Relaxed structures from a DFT study of S on C's site at the Si core of the basal 90° Shockley partial in SiC (P63mc)

They can include metastable forms and reference structures, such as a clean host or a free molecule. Learned potentials proposed many of the starting structures, and made any amorphous part.

The defect in the dipole's cell (C447SSi448, charge -2), relaxed in r2SCAN:
896
Lattice="19.5304 -20.1947 -1.4829 17.7455 20.1947 1.5496 0 0 12.3107" pbc="T T T"
C 7.014 -2.983 -0.082
Si 5.337 -2.256 -0.096
C 19.119 -17.969 0
Si 20.909 -17.346 -0.013
C 20.993 -15.45 0.005
C 15.701 -15.423 0.02
Si 17.468 -14.803 0.016
Si 22.781 -14.826 0.005
C 17.506 -12.907 0.026
C 22.82 -12.92 0.025
Si 15.739 -12.279 0.03
Si 21.045 -12.286 0.026
Si 26.392 -12.31 0.044
C 10.43 -10.422 0.031
C 15.739 -10.397 0.04
C 21.054 -10.391 0.038
C 26.402 -10.394 0.047
Si 13.963 -9.784 0.041
Si 19.273 -9.76 0.041
Si 24.622 -9.745 0.042
C 8.649 -7.957 0.006
C 24.617 -7.829 0.049
Si 10.421 -7.364 0.039
Si 26.404 -7.175 0.05
C 31.823 -5.319 0.046
Si 6.937 -4.857 -0.031
Si 28.21 -4.59 0.049
C 33.755 -2.813 0.03
C 28.205 -2.623 0.045
Si 31.982 -2.138 0.035
C 13.941 -7.903 0.053
C 19.249 -7.863 0.053
C 29.977 -7.824 0.054
Si 15.695 -7.261 0.058
Si 21.021 -7.23 0.052
C 10.412 -5.512 0.061
C 15.641 -5.377 0.075
C 20.964 -5.339 0.061
C 26.388 -5.253 0.051
Si 12.137 -4.823 0.08
Si 17.388 -4.728 0.072
Si 22.735 -4.692 0.057
C 12.081 -2.937 0.123
C 17.267 -2.836 0.085
C 22.605 -2.8 0.06
Si 26.29 -2.298 0.051
Si 15.473 -2.219 0.105
Si 20.777 -2.183 0.068
C 15.237 -0.334 0.129
C 20.526 -0.3 0.07
S 25.761 -0.188 0.051
Si 18.735 0.323 0.085
Si 10.319 -2.411 0.152
Si 13.416 0.278 0.184
C 9.894 -0.577 0.448
C 8.309 -0.561 1.102
Si 7.891 -2.395 1.443
C 2.942 -0.319 1.433
Si 4.764 0.292 1.378
C 4.945 2.184 1.44
Si 6.78 2.768 1.442
Si 18.253 -17.334 1.543
C 23.663 -15.47 1.539
Si 20.116 -14.812 1.548
Si 7.768 -7.357 1.539
C 7.781 -5.499 1.522
C 4.444 -2.878 1.456
Si 2.72 -2.215 1.466
Si 36.699 0.332 1.544
C 6.824 4.678 1.496
Si 10.432 10.444 1.543
C 15.803 12.309 1.538
C 21.102 12.28 1.537
Si 17.587 12.932 1.534
Si 22.874 12.882 1.537
Si 12.247 12.98 1.537
C 17.651 14.823 1.519
C 22.912 14.76 1.516
Si 14.107 15.49 1.524
Si 19.44 15.451 1.511
C 19.565 17.347 1.484
Si 17.821 17.996 1.495
C 18.339 -15.44 1.552
Si 14.84 -14.778 1.561
C 14.864 -12.892 1.568
C 20.157 -12.912 1.563
C 25.492 -12.943 1.576
Si 13.093 -12.28 1.571
Si 18.386 -12.284 1.567
Si 23.716 -12.292 1.568
C 13.09 -10.409 1.577
C 18.391 -10.394 1.578
C 23.728 -10.388 1.579
Si 11.314 -9.815 1.572
Si 16.614 -9.767 1.582
Si 21.943 -9.754 1.579
Si 27.294 -9.742 1.589
C 11.302 -7.95 1.579
C 16.587 -7.876 1.594
C 21.927 -7.851 1.589
C 27.3 -7.817 1.59
Si 13.053 -7.303 1.593
Si 18.35 -7.243 1.594
Si 23.706 -7.21 1.59
Si 29.086 -7.165 1.594
C 13.017 -5.427 1.615
C 18.29 -5.356 1.607
C 23.66 -5.315 1.595
C 29.104 -5.239 1.593
Si 9.543 -4.923 1.601
Si 14.749 -4.755 1.618
Si 20.05 -4.712 1.603
Si 25.442 -4.661 1.607
Si 30.938 -4.652 1.586
C 14.645 -2.861 1.643
C 19.92 -2.82 1.609
C 25.346 -2.766 1.601
C 31.019 -2.762 1.578
Si 18.114 -2.2 1.623
Si 23.467 -2.153 1.597
Si 34.682 -2.182 1.565
Si 29.233 -2.014 1.593
C 17.889 -0.316 1.631
C 23.118 -0.283 1.623
C 34.91 -0.291 1.559
C 29.695 -0.187 1.572
Si 21.344 0.337 1.627
Si 31.439 0.381 1.567
C 10.505 2.085 1.644
C 15.924 2.203 1.63
C 21.225 2.232 1.602
C 31.608 2.277 1.57
C 26.45 2.383 1.61
Si 12.298 2.77 1.638
Si 17.688 2.838 1.612
Si 22.971 2.886 1.605
Si 33.369 2.878 1.564
Si 28.19 3.014 1.58
C 12.234 4.673 1.596
C 17.607 4.728 1.591
C 22.912 4.765 1.583
C 28.186 4.872 1.578
Si 8.628 5.29 1.559
Si 14.017 5.334 1.592
Si 19.375 5.365 1.584
Si 24.671 5.411 1.577
Si 29.955 5.443 1.576
C 8.638 7.222 1.553
C 13.991 7.241 1.572
C 19.336 7.258 1.57
C 24.643 7.29 1.571
C 29.958 7.319 1.58
Si 12.204 7.868 1.566
Si 17.558 7.88 1.569
Si 22.872 7.886 1.569
Si 28.18 7.908 1.579
C 12.208 9.779 1.551
C 17.551 9.771 1.554
C 22.857 9.761 1.558
Si 15.778 10.409 1.552
Si 21.091 10.393 1.553
Si 26.399 10.371 1.567
C 9.558 -3.091 1.663
Si 12.863 -2.262 1.671
Si 16.087 0.309 1.657
C 12.568 -0.379 1.751
Si 10.7 0.184 1.886
Si 26.858 0.558 1.864
Si 7.492 0.206 2.751
C 5.625 -0.361 2.886
Si 6.937 -4.857 3.047
C 7.014 -2.983 2.995
Si 5.337 -2.256 2.982
Si 2.083 0.32 2.983
C 7.687 2.105 2.971
C 2.252 2.213 3.003
Si 4.061 2.827 2.989
Si 5.933 5.335 3.037
Si 22.074 15.419 3.047
C 16.911 17.361 3.04
C 19.119 -17.969 3.078
Si 20.909 -17.346 3.065
C 20.993 -15.45 3.082
C 15.701 -15.423 3.098
Si 17.468 -14.803 3.094
Si 22.781 -14.826 3.082
C 17.506 -12.907 3.104
C 22.82 -12.92 3.103
Si 15.739 -12.28 3.109
Si 21.045 -12.286 3.104
Si 26.391 -12.31 3.122
C 10.43 -10.421 3.109
C 15.738 -10.397 3.118
C 21.054 -10.39 3.116
C 26.402 -10.394 3.125
Si 13.963 -9.785 3.119
Si 19.273 -9.76 3.119
Si 24.622 -9.744 3.121
C 8.648 -7.957 3.084
C 13.941 -7.903 3.13
C 19.249 -7.864 3.131
C 24.618 -7.829 3.127
C 29.977 -7.823 3.134
Si 10.42 -7.364 3.117
Si 15.695 -7.262 3.135
Si 21.021 -7.229 3.13
Si 26.405 -7.172 3.131
C 10.412 -5.512 3.138
C 20.963 -5.339 3.139
C 26.389 -5.259 3.134
C 31.822 -5.318 3.125
Si 17.388 -4.728 3.15
Si 22.734 -4.689 3.138
Si 28.188 -4.553 3.128
C 22.608 -2.8 3.137
C 33.754 -2.812 3.108
C 28.178 -2.585 3.123
Si 20.779 -2.185 3.148
Si 31.981 -2.137 3.115
Si 26.222 -2.049 3.142
C 32.28 -0.26 3.11
Si 34.056 0.347 3.101
Si 24.02 0.369 3.142
Si 28.856 0.543 3.126
C 34.224 2.24 3.102
C 23.854 2.263 3.127
C 29.038 2.417 3.12
Si 9.542 2.693 3.136
Si 20.342 2.853 3.143
Si 30.782 2.941 3.113
Si 25.575 2.956 3.137
C 9.528 4.628 3.115
C 14.929 4.711 3.135
C 20.266 4.74 3.125
C 25.543 4.828 3.12
C 30.827 4.823 3.113
Si 11.319 5.299 3.127
Si 16.705 5.355 3.127
Si 22.028 5.381 3.122
Si 27.305 5.453 3.119
C 11.311 7.222 3.106
C 16.669 7.253 3.11
C 21.993 7.268 3.11
C 27.295 7.321 3.117
Si 9.532 7.87 3.092
Si 14.884 7.875 3.108
Si 20.22 7.882 3.107
Si 25.521 7.9 3.111
C 9.539 9.791 3.082
C 14.883 9.773 3.093
C 20.207 9.766 3.094
C 25.511 9.766 3.105
Si 13.107 10.42 3.088
Si 18.44 10.403 3.091
Si 23.74 10.379 3.096
C 13.131 12.329 3.078
C 18.46 12.298 3.075
C 23.741 12.255 3.08
Si 14.923 12.947 3.075
Si 20.237 12.916 3.072
C 14.984 14.84 3.064
C 20.294 14.805 3.053
Si 16.784 15.466 3.056
C 15.641 -5.377 3.152
Si 12.137 -4.823 3.157
C 12.081 -2.937 3.201
C 17.267 -2.836 3.163
Si 10.318 -2.411 3.23
Si 15.474 -2.22 3.183
C 15.237 -0.334 3.208
C 20.517 -0.306 3.16
C 25.766 -0.231 3.164
Si 18.734 0.323 3.168
C 13.236 2.171 3.188
C 18.586 2.217 3.152
Si 15.01 2.819 3.166
Si 13.416 0.278 3.262
C 9.894 -0.577 3.526
C 8.308 -0.561 4.18
C 4.444 -2.878 4.533
Si 7.891 -2.395 4.521
Si 2.72 -2.215 4.543
C 2.942 -0.319 4.511
Si 4.764 0.292 4.455
C 4.945 2.184 4.518
Si 6.78 2.768 4.52
Si 18.254 -17.335 4.62
C 23.663 -15.47 4.617
C 18.339 -15.44 4.629
Si 14.835 -14.784 4.639
Si 20.116 -14.812 4.625
C 14.862 -12.895 4.646
C 20.157 -12.912 4.64
Si 13.092 -12.281 4.648
Si 18.386 -12.284 4.644
Si 23.716 -12.292 4.646
Si 7.768 -7.357 4.617
C 7.781 -5.499 4.6
Si 34.681 -2.182 4.643
C 34.908 -0.291 4.637
Si 36.698 0.332 4.622
Si 31.43 0.382 4.65
Si 33.368 2.878 4.644
C 6.823 4.678 4.574
Si 8.628 5.29 4.637
C 8.638 7.222 4.63
C 13.991 7.241 4.649
C 19.336 7.258 4.648
Si 12.204 7.868 4.643
Si 17.558 7.88 4.646
Si 22.871 7.889 4.647
C 12.208 9.78 4.629
C 17.551 9.771 4.632
C 22.856 9.763 4.636
Si 10.432 10.445 4.622
Si 15.778 10.409 4.629
Si 21.091 10.394 4.631
Si 26.399 10.371 4.644
C 15.804 12.309 4.616
C 21.102 12.281 4.614
Si 17.587 12.932 4.612
Si 22.874 12.882 4.614
Si 12.247 12.981 4.615
C 17.651 14.823 4.597
C 22.912 14.76 4.593
Si 14.107 15.49 4.602
Si 19.44 15.451 4.588
C 19.565 17.347 4.562
Si 17.821 17.996 4.573
C 18.025 19.891 4.561
C 25.492 -12.943 4.654
C 13.09 -10.409 4.655
C 18.391 -10.394 4.656
C 23.728 -10.387 4.656
Si 11.313 -9.815 4.65
Si 16.614 -9.767 4.659
Si 21.944 -9.752 4.657
Si 27.294 -9.74 4.667
C 11.302 -7.95 4.656
C 16.587 -7.876 4.672
C 21.928 -7.85 4.666
C 27.3 -7.816 4.668
Si 13.053 -7.303 4.67
Si 18.35 -7.243 4.672
Si 23.708 -7.204 4.667
Si 29.084 -7.157 4.67
C 13.017 -5.428 4.692
C 18.29 -5.356 4.684
C 23.663 -5.311 4.672
C 29.098 -5.228 4.666
Si 9.543 -4.923 4.678
Si 14.749 -4.755 4.696
Si 20.05 -4.713 4.681
Si 25.446 -4.635 4.672
Si 30.932 -4.647 4.662
C 9.558 -3.091 4.741
C 14.645 -2.861 4.721
C 19.921 -2.822 4.688
C 25.339 -2.75 4.668
C 31.015 -2.757 4.655
Si 12.863 -2.262 4.748
Si 18.115 -2.201 4.701
Si 23.479 -2.143 4.676
Si 29.218 -2.012 4.661
C 17.888 -0.317 4.711
C 23.157 -0.277 4.67
C 29.674 -0.183 4.662
Si 16.087 0.308 4.736
Si 21.384 0.335 4.684
Si 26.652 0.492 4.724
C 10.505 2.085 4.722
C 15.924 2.203 4.708
C 21.231 2.231 4.676
C 31.607 2.277 4.65
C 26.427 2.38 4.666
Si 12.297 2.77 4.715
Si 17.688 2.838 4.69
Si 22.982 2.871 4.67
Si 28.17 2.995 4.658
C 12.233 4.674 4.674
C 17.606 4.728 4.669
C 22.914 4.76 4.659
C 28.18 4.863 4.655
Si 14.017 5.334 4.669
Si 19.375 5.365 4.662
Si 24.667 5.42 4.658
Si 29.949 5.438 4.654
C 24.64 7.297 4.651
C 29.957 7.316 4.658
Si 28.18 7.909 4.657
C 12.567 -0.379 4.829
Si 10.7 0.184 4.964
Si 7.492 0.206 5.829
C 5.625 -0.361 5.964
C 7.687 2.105 6.048
Si 20.909 -17.346 6.143
Si 6.937 -4.857 6.125
C 7.014 -2.983 6.073
Si 5.337 -2.256 6.059
Si 2.083 0.32 6.061
C 2.252 2.213 6.08
Si 4.061 2.827 6.066
Si 5.933 5.335 6.114
Si 20.237 12.916 6.15
C 14.984 14.84 6.142
C 20.294 14.805 6.131
Si 22.074 15.419 6.124
Si 16.784 15.467 6.134
C 16.91 17.362 6.118
C 19.119 -17.969 6.155
C 20.993 -15.45 6.16
C 15.701 -15.423 6.175
Si 17.468 -14.804 6.171
Si 22.781 -14.826 6.16
C 17.505 -12.907 6.181
C 22.82 -12.92 6.18
Si 15.739 -12.28 6.185
Si 21.045 -12.286 6.181
Si 26.391 -12.31 6.199
C 10.43 -10.421 6.186
C 15.738 -10.397 6.195
C 21.054 -10.39 6.194
C 26.402 -10.394 6.202
Si 13.963 -9.785 6.196
Si 19.273 -9.76 6.197
Si 24.622 -9.742 6.198
C 8.648 -7.957 6.162
C 13.94 -7.903 6.208
C 19.25 -7.863 6.208
C 24.618 -7.828 6.204
C 29.977 -7.82 6.209
Si 10.42 -7.364 6.194
Si 15.695 -7.262 6.213
Si 21.022 -7.228 6.207
Si 26.404 -7.166 6.205
C 10.412 -5.512 6.216
C 15.64 -5.377 6.23
C 20.964 -5.339 6.216
C 26.387 -5.252 6.207
C 31.821 -5.316 6.201
Si 12.137 -4.823 6.235
Si 17.388 -4.729 6.227
Si 22.736 -4.686 6.212
Si 28.184 -4.546 6.204
C 17.266 -2.837 6.24
C 22.608 -2.798 6.215
C 33.753 -2.812 6.185
C 28.173 -2.58 6.2
Si 20.785 -2.183 6.224
Si 31.978 -2.138 6.191
Si 26.204 -2.041 6.206
C 20.537 -0.303 6.226
C 32.275 -0.26 6.186
C 25.726 -0.23 6.207
Si 18.745 0.322 6.241
Si 34.054 0.347 6.177
Si 24 0.362 6.212
Si 28.744 0.517 6.193
C 18.589 2.216 6.228
C 34.225 2.24 6.179
C 23.85 2.259 6.207
C 29.012 2.391 6.193
Si 9.542 2.693 6.214
Si 15.009 2.819 6.243
Si 20.347 2.85 6.216
Si 25.573 2.949 6.201
Si 30.762 2.926 6.189
C 9.528 4.628 6.193
C 14.929 4.712 6.212
C 20.267 4.738 6.201
C 25.542 4.826 6.195
C 30.819 4.812 6.191
Si 11.319 5.299 6.204
Si 16.705 5.355 6.204
Si 22.029 5.377 6.196
Si 27.303 5.451 6.194
C 11.311 7.222 6.184
C 16.669 7.253 6.188
C 21.993 7.266 6.187
C 27.294 7.321 6.194
Si 9.532 7.87 6.17
Si 14.884 7.875 6.186
Si 20.22 7.881 6.184
Si 25.521 7.902 6.189
C 9.539 9.791 6.16
C 14.883 9.773 6.171
C 20.208 9.766 6.172
C 25.511 9.768 6.183
Si 13.107 10.421 6.166
Si 18.44 10.403 6.168
Si 23.74 10.38 6.173
C 13.131 12.329 6.155
C 18.46 12.298 6.153
C 23.74 12.255 6.158
Si 14.923 12.948 6.153
C 12.081 -2.937 6.278
Si 10.318 -2.411 6.308
Si 15.473 -2.22 6.26
C 15.235 -0.335 6.284
Si 13.415 0.278 6.339
C 13.235 2.171 6.265
C 9.893 -0.577 6.604
C 8.309 -0.561 7.258
Si 4.764 0.292 7.533
C 4.444 -2.878 7.611
Si 7.891 -2.395 7.598
Si 2.72 -2.215 7.621
C 2.942 -0.319 7.588
C 4.945 2.184 7.596
Si 6.78 2.768 7.598
C 19.566 17.347 7.64
C 18.025 19.891 7.638
Si 18.253 -17.334 7.698
C 23.663 -15.47 7.694
C 18.339 -15.44 7.707
Si 14.84 -14.778 7.716
Si 20.115 -14.812 7.703
C 14.864 -12.892 7.724
C 20.157 -12.912 7.718
C 25.492 -12.943 7.731
Si 13.093 -12.28 7.725
Si 18.386 -12.284 7.722
Si 23.716 -12.292 7.723
C 13.09 -10.409 7.732
C 18.391 -10.394 7.733
C 23.728 -10.387 7.734
Si 11.314 -9.815 7.728
Si 16.614 -9.767 7.737
Si 21.944 -9.752 7.734
Si 27.294 -9.74 7.743
C 11.302 -7.95 7.734
C 16.587 -7.876 7.749
C 21.928 -7.85 7.744
C 27.3 -7.816 7.743
Si 7.768 -7.357 7.694
Si 13.053 -7.303 7.748
Si 18.35 -7.243 7.749
Si 23.708 -7.204 7.743
Si 29.084 -7.157 7.746
C 7.781 -5.499 7.678
C 23.663 -5.311 7.748
C 29.098 -5.228 7.742
Si 25.446 -4.635 7.743
Si 30.932 -4.647 7.739
C 25.339 -2.75 7.747
C 31.015 -2.757 7.732
Si 34.681 -2.182 7.72
Si 29.218 -2.012 7.734
C 34.908 -0.291 7.713
C 29.673 -0.183 7.723
Si 36.698 0.332 7.698
Si 31.43 0.382 7.725
Si 26.653 0.493 7.688
C 31.607 2.277 7.724
C 26.427 2.381 7.735
Si 22.982 2.871 7.743
Si 33.368 2.878 7.719
Si 28.17 2.995 7.73
C 6.823 4.677 7.651
C 17.606 4.728 7.745
C 22.914 4.76 7.736
C 28.18 4.863 7.732
Si 8.628 5.29 7.714
Si 14.017 5.334 7.747
Si 19.375 5.365 7.738
Si 24.667 5.421 7.732
Si 29.949 5.438 7.731
C 8.638 7.222 7.708
C 13.99 7.241 7.727
C 19.336 7.258 7.725
C 24.64 7.297 7.728
C 29.957 7.316 7.735
Si 12.204 7.869 7.721
Si 17.558 7.88 7.724
Si 22.871 7.889 7.724
Si 28.18 7.909 7.733
C 12.208 9.78 7.706
C 17.551 9.771 7.71
C 22.856 9.763 7.714
Si 10.431 10.446 7.699
Si 15.778 10.409 7.707
Si 21.091 10.394 7.708
Si 26.399 10.371 7.722
C 15.804 12.309 7.693
C 21.102 12.281 7.692
Si 17.587 12.932 7.69
Si 22.874 12.882 7.692
Si 12.246 12.983 7.692
C 17.651 14.823 7.675
C 22.912 14.76 7.671
Si 14.105 15.491 7.679
Si 19.44 15.451 7.666
Si 17.821 17.996 7.651
C 13.017 -5.428 7.77
C 18.29 -5.356 7.762
Si 9.543 -4.923 7.756
Si 14.749 -4.755 7.773
Si 20.05 -4.713 7.756
C 9.558 -3.091 7.818
C 14.645 -2.861 7.799
C 19.921 -2.822 7.763
Si 12.863 -2.262 7.826
Si 18.115 -2.201 7.776
Si 23.479 -2.143 7.752
C 17.888 -0.317 7.781
C 23.157 -0.277 7.759
Si 16.087 0.308 7.81
Si 21.384 0.335 7.761
C 10.505 2.085 7.799
C 15.924 2.203 7.784
C 21.232 2.231 7.755
Si 12.297 2.77 7.793
Si 17.688 2.838 7.765
C 12.233 4.674 7.751
C 12.567 -0.379 7.907
Si 10.7 0.184 8.042
Si 7.493 0.206 8.907
C 5.625 -0.361 9.042
Si 5.337 -2.256 9.137
Si 2.083 0.32 9.138
C 7.687 2.105 9.126
Si 4.061 2.827 9.144
C 19.119 -17.969 9.233
Si 20.909 -17.346 9.22
C 20.993 -15.45 9.238
Si 17.468 -14.803 9.249
Si 22.781 -14.826 9.238
C 8.648 -7.957 9.239
Si 6.937 -4.857 9.202
C 7.014 -2.983 9.151
C 2.252 2.213 9.158
Si 5.933 5.335 9.192
Si 9.532 7.87 9.247
C 9.539 9.791 9.237
C 14.883 9.773 9.248
C 20.207 9.766 9.249
Si 13.107 10.421 9.243
Si 18.44 10.403 9.246
C 13.131 12.329 9.232
C 18.46 12.298 9.231
C 23.741 12.255 9.236
Si 14.923 12.948 9.23
Si 20.237 12.916 9.228
C 14.984 14.84 9.218
C 20.294 14.805 9.209
Si 22.074 15.419 9.202
Si 16.784 15.467 9.211
C 16.91 17.362 9.195
C 15.701 -15.423 9.253
C 17.506 -12.907 9.26
C 22.82 -12.92 9.258
Si 15.739 -12.279 9.264
Si 21.045 -12.286 9.259
Si 26.391 -12.31 9.277
C 10.43 -10.422 9.264
C 15.739 -10.397 9.274
C 21.054 -10.39 9.271
C 26.402 -10.394 9.279
Si 13.963 -9.784 9.274
Si 19.273 -9.76 9.274
Si 24.622 -9.743 9.275
C 13.941 -7.903 9.285
C 19.249 -7.864 9.286
C 24.618 -7.829 9.281
C 29.977 -7.823 9.284
Si 10.421 -7.364 9.272
Si 15.695 -7.262 9.29
Si 21.021 -7.229 9.284
Si 26.405 -7.172 9.28
C 10.412 -5.512 9.294
C 15.641 -5.377 9.308
C 20.963 -5.339 9.293
C 26.389 -5.259 9.279
C 31.822 -5.318 9.277
Si 12.137 -4.823 9.313
Si 17.388 -4.728 9.304
Si 22.734 -4.689 9.286
Si 28.188 -4.553 9.28
C 17.267 -2.836 9.317
C 22.608 -2.8 9.293
C 33.754 -2.812 9.262
C 28.178 -2.585 9.277
Si 15.474 -2.22 9.337
Si 20.779 -2.185 9.299
Si 31.981 -2.137 9.266
Si 26.221 -2.049 9.271
C 20.517 -0.306 9.291
C 32.28 -0.26 9.262
C 25.766 -0.231 9.251
Si 18.734 0.323 9.313
Si 34.056 0.347 9.254
Si 24.02 0.369 9.283
Si 28.853 0.543 9.26
C 13.236 2.171 9.342
C 18.586 2.217 9.305
C 34.224 2.24 9.256
C 23.854 2.263 9.287
C 29.038 2.417 9.266
Si 9.542 2.693 9.292
Si 15.01 2.819 9.32
Si 20.342 2.853 9.288
Si 30.782 2.941 9.264
Si 25.575 2.957 9.264
C 9.528 4.628 9.271
C 14.929 4.711 9.29
C 20.267 4.74 9.278
C 25.543 4.828 9.271
C 30.827 4.823 9.268
Si 11.319 5.299 9.282
Si 16.705 5.355 9.282
Si 22.028 5.381 9.271
Si 27.305 5.453 9.269
C 11.311 7.222 9.262
C 16.669 7.253 9.265
C 21.993 7.267 9.264
C 27.295 7.322 9.271
Si 14.884 7.875 9.263
Si 20.22 7.882 9.262
Si 25.521 7.9 9.268
C 25.511 9.766 9.261
Si 23.74 10.379 9.251
C 12.081 -2.937 9.356
Si 10.319 -2.411 9.385
C 15.237 -0.334 9.361
Si 13.416 0.278 9.416
C 9.894 -0.577 9.681
C 8.309 -0.561 10.335
Si 26.861 0.56 10.544
Si 4.764 0.292 10.611
C 4.444 -2.878 10.688
Si 7.891 -2.395 10.676
Si 2.72 -2.215 10.698
C 2.942 -0.319 10.666
C 4.945 2.184 10.673
Si 6.78 2.768 10.676
C 6.823 4.678 10.729
C 22.912 14.76 10.749
Si 19.44 15.451 10.744
C 19.565 17.347 10.717
Si 17.821 17.996 10.728
C 18.025 19.891 10.715
Si 18.255 -17.334 10.776
C 23.663 -15.47 10.772
C 18.34 -15.44 10.785
Si 14.837 -14.783 10.794
Si 20.116 -14.812 10.781
C 14.863 -12.894 10.801
C 20.157 -12.912 10.795
C 25.492 -12.943 10.809
Si 13.094 -12.279 10.803
Si 18.386 -12.284 10.8
Si 23.715 -12.292 10.801
C 13.09 -10.408 10.81
C 18.391 -10.394 10.811
C 23.728 -10.388 10.811
Si 11.314 -9.815 10.806
Si 16.614 -9.767 10.814
Si 21.943 -9.754 10.812
Si 27.294 -9.742 10.821
C 11.302 -7.95 10.812
C 16.587 -7.876 10.827
C 21.927 -7.851 10.822
C 27.3 -7.817 10.821
Si 7.768 -7.358 10.772
Si 13.053 -7.303 10.826
Si 18.351 -7.243 10.827
Si 23.706 -7.21 10.821
Si 29.086 -7.165 10.821
C 7.781 -5.5 10.756
C 13.017 -5.427 10.848
C 18.29 -5.355 10.84
C 23.66 -5.315 10.825
C 29.104 -5.239 10.816
Si 9.543 -4.923 10.834
Si 20.05 -4.712 10.835
Si 25.442 -4.661 10.808
Si 30.938 -4.652 10.815
C 19.92 -2.82 10.841
C 25.346 -2.766 10.815
C 31.019 -2.762 10.809
Si 23.467 -2.153 10.831
Si 34.682 -2.182 10.798
Si 29.233 -2.014 10.802
C 23.118 -0.283 10.807
C 34.91 -0.291 10.79
C 29.695 -0.187 10.812
Si 21.344 0.336 10.819
Si 36.699 0.332 10.776
Si 31.439 0.381 10.807
C 21.225 2.232 10.829
C 31.607 2.277 10.804
C 26.45 2.385 10.79
Si 17.688 2.838 10.843
Si 22.971 2.886 10.809
Si 33.369 2.878 10.798
Si 28.19 3.014 10.808
C 12.234 4.674 10.829
C 17.607 4.728 10.823
C 22.912 4.765 10.812
C 28.186 4.873 10.809
Si 8.628 5.29 10.792
Si 14.017 5.334 10.825
Si 19.375 5.365 10.816
Si 24.671 5.411 10.813
Si 29.955 5.443 10.809
C 8.638 7.222 10.786
C 13.991 7.241 10.805
C 19.336 7.258 10.803
C 24.643 7.29 10.809
C 29.958 7.319 10.813
Si 12.204 7.868 10.799
Si 17.558 7.88 10.802
Si 22.872 7.886 10.802
Si 28.18 7.908 10.812
C 12.208 9.78 10.784
C 17.551 9.771 10.788
C 22.857 9.761 10.791
Si 10.432 10.445 10.775
Si 15.778 10.409 10.784
Si 21.091 10.393 10.786
Si 26.399 10.371 10.8
C 15.804 12.309 10.771
C 21.102 12.28 10.77
Si 17.587 12.932 10.767
Si 22.874 12.882 10.77
Si 12.247 12.981 10.769
C 17.651 14.823 10.752
Si 14.107 15.49 10.756
Si 14.749 -4.755 10.851
C 9.558 -3.091 10.896
C 14.645 -2.861 10.876
Si 12.863 -2.262 10.903
Si 18.114 -2.2 10.854
C 17.889 -0.316 10.861
Si 16.087 0.309 10.889
C 10.505 2.085 10.877
C 15.924 2.203 10.862
Si 12.298 2.77 10.87
C 12.568 -0.379 10.984
Si 10.7 0.184 11.119
Si 7.493 0.206 11.984
C 5.625 -0.361 12.119
Si 2.082 0.321 12.216
C 7.687 2.105 12.204
C 2.252 2.213 12.236
Si 4.061 2.827 12.222
C 32.287 -0.262 12.341
Si 34.06 0.346 12.333
Si 28.762 0.506 12.349
C 34.226 2.24 12.334
C 29.014 2.393 12.348
Si 30.767 2.926 12.344
C 9.528 4.628 12.348
C 30.821 4.814 12.346
Si 5.933 5.335 12.27
Si 27.305 5.448 12.349
C 11.311 7.222 12.339
C 16.669 7.253 12.343
C 21.992 7.266 12.342
C 27.293 7.318 12.35
Si 9.532 7.87 12.325
Si 14.884 7.875 12.341
Si 20.22 7.881 12.34
Si 25.521 7.901 12.345
C 9.539 9.791 12.314
C 14.883 9.773 12.326
C 20.208 9.766 12.327
C 25.511 9.767 12.338
Si 13.107 10.42 12.321
Si 18.44 10.403 12.324
Si 23.74 10.378 12.329
C 13.131 12.329 12.31
C 18.46 12.298 12.308
C 23.741 12.254 12.313
Si 14.923 12.947 12.308
Si 20.237 12.916 12.305
C 14.984 14.84 12.296
C 20.294 14.805 12.286
Si 22.074 15.419 12.28
Si 16.784 15.466 12.289
C 16.91 17.361 12.273
Si 23.759 0.426 12.369
C 13.236 2.171 12.42
C 18.586 2.217 12.384
C 23.831 2.279 12.362
Si 9.542 2.693 12.369
Si 15.01 2.819 12.399
Si 20.341 2.852 12.371
Si 25.596 2.909 12.356
C 14.929 4.711 12.368
C 20.267 4.739 12.357
C 25.548 4.795 12.351
Si 11.319 5.299 12.359
Si 16.705 5.354 12.36
Si 22.027 5.38 12.352
C 18.025 19.891 13.793
